First-principles data

Calculations on LaMg$_{3}$N$_{3}$ (No. 176) with r²SCAN yield an average electron effective mass of 0.41 mₑ. With GGA-PBEsol, we obtain for Nb$_{9}$C$_{8}$ (No. 162) a mean atomic volume of 12 A^3/atom. With HSE06 with spin-orbit coupling, we obtain for TlGe3TeI5 (P21/m) a CBM spin splitting (HSE06) of 0.000 meV, an energy gap E$_{g}$ from the HSE06 hybrid functional with spin–orbit interaction of 1.93 eV, a VBM spin splitting (HSE06) of 0.000 meV, a CBM Rashba splitting coefficient calculated with HSE06 of 0.00 eV Å, a Rashba parameter at the valence band maximum (HSE06) of 0.00 eV Å and a HSE06+SOC band gap indirectness (E$_{dir}$ − E$_{g}$) of 0.00 eV. With isotropic Eliashberg theory in PBEsol, we obtain for NaMgPdH$_{6}$ (No. 216) a superconducting transition temperature from isotropic Eliashberg theory of 82.2 K.